| crystal | symmetry | case | theory | remark | ¹⁷O A_iso [MHz] | anisotropic ¹⁷O hyperfine coupling constant b (A∥ = a + 2b) [MHz] | eQV_zz/h at the ¹⁷O nucleus [MHz] | Voronoi spin population of the atom [electrons] |
|---|---|---|---|---|---|---|---|---|
| HfO2 | Pca21 | Ti on Hf's site next to Zr on Hf's site, charge -2, spin 1, about C1 symmetry, nucleus: O with 1 Zr at 2.04 Å and 2 Hf at 2.10 to 2.14 Å, 3.56 Å from the atom with the most spin | DD-PBE0 on HSE06 geometries | the electron may be partly the host's own | -2.76 | -0.64 | 1.39 | 0.013 |